## LiCu3In2 in P-3m1
AM05 results
density of states within about 0.4 eV of the Fermi level: 0.353 states/eV per atom

## Mo4FeNiB4 in C2/m
r²SCAN results
density of states within about 0.2 eV of the Fermi level: 0.429 states/eV per atom

## ordered Sr0.5Ca0.5O in R-3m, -2.4% [0001] uniaxial strain
r²SCAN results
electron effective mass: 0.54 m_e

## laurite (RuS2), pressure: 9 GPa
PET-OMAD-S+D3(BJ) (machine-learned potential) results
lowest optical phonon at the zone centre (negative if imaginary): 187.8 cm⁻¹

## ordered NiP0.5As0.5 in Amm2, Amm2 ordering, 50% unlike pairs
GGA-PBEsol results
density of states within about 0.4 eV of the Fermi level: 0.533 states/eV per atom
energy relative to the Amm2 order with 39% unlike pairs: -1.964 meV/atom

## ZnSiO3 in R32, -1% biaxial strain parallel to (0001)
GGA-PBE results
theoretical band gap: 3.1 eV

## Fe2PtPd in Cmmm, pressure: 6 GPa
LDA (VWN) results
density of states within about 0.2 eV of the Fermi level: 0.667 states/eV per atom
mean Fermi velocity: 4.201 10⁵ m/s
spin polarisation near the Fermi level: -37.70 %
largest spin moment on one atom: 2.791 μB

## AuInSn3 in Cc, +1% biaxial strain in the (100) plane, other dimensions held
r²SCAN results
density of states within about 0.2 eV of the Fermi level: 0.409 states/eV per atom

## TiGeN2O in Cc
CHGNet 0.3.0+D3(BJ) (machine-learned potential) results
volume: 15 Å³/atom

## YSc2InN4 in I4/mmm
PET-OMAD-S (machine-learned potential) results
formation energy: -1.4 eV/atom

## Co3GeSi2 in Cmmm, -1% biaxial strain parallel to (010)
vdW-DF results
density of states within about 0.2 eV of the Fermi level: 0.820 states/eV per atom
spin polarisation near the Fermi level: -42.34 %
largest spin moment on one atom: 0.468 μB

## ordered CGe2.5Si2.5 in P3m1
LDA results
density of states within about 0.4 eV of the Fermi level: 0.111 states/eV per atom

## Ca2Pd2Ge in Fdd2, -0.5% biaxial strain parallel to (100)
GGA-PBEsol results
energy relative to the unstrained cell: 0.352 meV/atom
mean in-plane stress, positive in tension: -0.458 GPa

## MnSe in F-43m, alternating spin-up and spin-down (001) planes
AM05 results
largest spin moment on one atom: 3.955 μB

## MnBi2Se4 in C2/m, -1.5% biaxial strain in the (001) plane
GGA-PBEsol results
magnetic moment: 0.7 μB/atom

## Ge2Si in I-4m2, (110) plane strained biaxially by +2%, remaining dimensions unchanged
GFN1-xTB (tight binding) results
remark: doubtful: the gap is so narrow that the bands may be inverted
hole mass (harmonic mean over directions): 0.093 m_e